{"compound": "Nb7B4C4", "space_group": "Immm", "system": "r2SCAN structure, axes a < b < c", "method": "r2SCAN+SOC + Boltzmann transport with a constant relaxation time", "remark": "the same calculation in r2SCAN missed its lab check on Hall coefficients for a constant mean free path; so anisotropic that a polycrystal's value can lie far from the mean", "weak-field ordinary Hall coefficient at 295 K with the magnetic field along the a axis [×10⁻¹⁰ m³/C]": -5.54, "initial slope dρ_H/dB of the ordinary Hall resistivity for B ∥ b at 295 K (negative if electron-like) [×10⁻¹⁰ m³/C]": -6.12, "ordinary weak-field Hall coefficient at 295 K with the field along the c axis (negative for electron-like carriers) [×10⁻¹⁰ m³/C]": -4.36, "ordinary Hall coefficient R0 in the weak-field limit at 295 K, averaged over directions (negative for electron-like carriers) [×10⁻¹⁰ m³/C]": -5.34}
{"compound": "N vacancy with added H and F near the interface of Si3N4 on Si(001)", "system": "0.1 Å deep in Si, measured from interface 1", "method": "HISS", "remark": "one site in one model; not checked against measurements", "binding energy of H and F relative to the free atoms (positive = bound), charge +1 in initial and final configurations [eV]": 9.09, "binding energy of H and F relative to the free atoms (positive = bound), charge 0 in initial and final configurations [eV]": 8.79, "binding energy of H and F relative to the free atoms (positive = bound), charge -1 in initial and final configurations [eV]": 8.31, "binding energy (positive if bound) relative to a free H atom and a free F atom (Fermi level at the VBM of Si) [eV]": 9.09, "binding energy (positive if bound) relative to a free H atom and a free F atom (Fermi level at mid-gap of Si) [eV]": 8.92, "binding energy (positive if bound) relative to a free H atom and a free F atom (Fermi level at the CBM of Si) [eV]": 8.55}
{"compound": "a-SiO2 with 4.1 F/nm²", "system": "ligand transfer F* + Zn(CH3)2 → CH3* + ZnF(CH3), which hands CH3 to a top Si atom (originally bonded to 3 O and 1 F), 1.45 nm² slab cell", "method": "transition-state theory on RPBE//r2SCAN+rVV10", "remark": "r2SCAN+rVV10 missed its lab check on barriers; one patch of a glass that a learned potential made; the surface is metastable, as it has a lower form", "base-10 logarithm of the forward rate per unoccupied site in s⁻¹, from the gas at 1 Torr, 150 °C": -20.5, "base-10 logarithm of the forward rate per unoccupied site in s⁻¹, from the gas at 1 Torr, 250 °C": -16.3, "base-10 logarithm of the forward rate per unoccupied site in s⁻¹, from the gas at 1 Torr, 350 °C": -13.4}
{"compound": "diamond (C)", "system": "Os substitutional, charge -1, spin 1/2, about C3v symmetry, nucleus: C with 4 C at 1.49 to 1.56 Å, 2.7 Å from the atom with the most spin, mean of 3 alike", "method": "r2SCAN on HSE06 geometries", "remark": "in a test radical the isotropic part was over 25% off the all-electron value", "¹³C Fermi contact term a [MHz]": 14.2, "dipolar part of the ¹³C hyperfine interaction, (A∥ − A_iso)/2 [MHz]": 1.09}
{"compound": "interstitial O in amorphous In-Ga-Zn oxide (In:Ga:Zn = 2:3:1)", "system": "at a site where it rests at charge 0 as a peroxide ion, with O bonded to Ga at 2.09 Å, In at 2.26 Å, In at 2.42 Å, and O bonded to In at 2.18 Å, In at 2.28 Å, Fermi level at the conduction band minimum, against ½O2", "method": "HISS", "remark": "a learned potential made the glass; not checked against measurements, and a related check on crystals missed; one site in one model; includes a lasting rearrangement of the glass", "E_f (q = -2) [eV]": -2.67}
{"compound": "surface formed by adsorbing HCl on bare InP(110) at an areal density of 6.1 nm⁻²", "system": "1.47 nm² slab cell", "method": "r2SCAN+rVV10", "remark": "a rebuilt layer, which a real surface needn't reach; this method missed its lab check on level shifts", "valence band maximum of the slab's upper half relative to vacuum [eV]": -7.34, "LUMO energy of the top half of the slab with respect to the vacuum level [eV]": -5.47}
{"compound": "Cu", "space_group": "Fm-3m", "system": "cleavage through a sheet of Mg on Cu sites in the (100) plane, 3.92 Mg per nm² or 1 per 4 primitive cells of the plane, neutral cell, cut between atomic planes 1.79 Å apart, with Mg in the crystal before cleaving", "method": "r²SCAN", "net Bader charge of magnesium [e]": 1.53, "minimum Mg-Cu distance [Å]": 2.527, "sheet-normal dilatation [Å]": 0.19}
{"compound": "bare hexagonal La2O3(0001)", "system": "band of the symmetric N-C stretch of CH3 bonded to N (one mode per cell) at the reacting site after the step SiMe3(NMe2) → SiMe3* + NMe2*, 1.2 nm² cell", "method": "GGA-PBEsol", "remark": "the product may have lower forms", "mean length of the bonds involved in the stretch [Å]": 1.446}
{"compound": "reaction Ru(chd)* → Ru(cyclo[CH2CHCHCHCHCH])* + H* on Ru(10-15) precovered with 13.3 O per nm²", "system": "1.35 nm² cell, chd: 1,3-cyclohexadiene", "method": "harmonic transition-state theory on rev-vdW-DF2", "remark": "this method missed its lab check on clean surfaces' barriers; the layer rearranges into a higher form than its reference, and a lower one may exist; the barrier may be too high, as the path starts above the reactants' lowest state; the search may have missed a lower arrangement of the layer; the barrier may be too low, as DFT didn't follow the whole path", "log₁₀ of the forward rate constant kf (s⁻¹) at 200 °C": 5.7, "log₁₀ of the forward rate constant kf (s⁻¹) at 300 °C": 7.1, "log₁₀ of the forward rate constant kf (s⁻¹) at 400 °C": 8.1, "log10 of the reverse rate constant in s⁻¹ at 300 °C, per site at unit coverages": 12.5}
{"compound": "adsorbate-free GaN(10-10) with one Si incorporated in the top layer at the closest like site not bonded to the reaction center", "system": "reaction NH3(g) → NH2* + H* (dissociative adsorption; NH2 goes to the Ga atom and H to the N atom) at two bonded surface atoms (bare Ga and bare N), in-plane supercell area 1.32 nm²", "method": "transition-state theory on rev-vdW-DF2//r2SCAN+rVV10", "remark": "r2SCAN+rVV10 missed its lab check on barriers; the adsorbed state is at another site", "log10(k/s⁻¹) from the adsorbed state at 700 °C": 7.9, "log10(k/s⁻¹) from the adsorbed state at 900 °C": 8.9, "log10(k/s⁻¹) from the adsorbed state at 1100 °C": 9.6}
{"compound": "wurtzite GaN", "space_group": "P63mc", "system": "Cd on Ga's site next to Zn on Ga's site, net spin 2 μB at charge 0 and 1 μB at charge -1", "method": "HISS", "remark": "such values missed their lab check", "E_rel (q = 0, from the q = -1 geometry) [eV]": 0.48, "Huang–Rhys S of the final charge state 0 after a vertical transition at the geometry of charge state -1": 13, "effective vibrational quantum ħΩ at charge 0 along the generalized coordinate Q between charge states 0 and -1 [meV]": 30, "E_rel (q = -1, from the q = 0 geometry) [eV]": 0.63, "Huang–Rhys S of the final charge state -1 after a vertical transition at the geometry of charge state 0": 15, "effective vibrational quantum ħΩ at charge -1 along the generalized coordinate Q between charge states 0 and -1 [meV]": 36}
{"compound": "NiGe", "space_group": "Pnma", "system": "(001) surface, MnP-type structure, axes b < a < c, 17.4 Å slab, cut between atomic planes 1.00 Å apart, with Ge outermost on both sides, reconstructed in a cell of 5.31 × 6.91 Å, for the Ni atom 1.22 Å below the outermost atom", "method": "r²SCAN", "Bader effective charge Q [e]": -0.13, "minimum Ni-Ge distance [Å]": 2.353}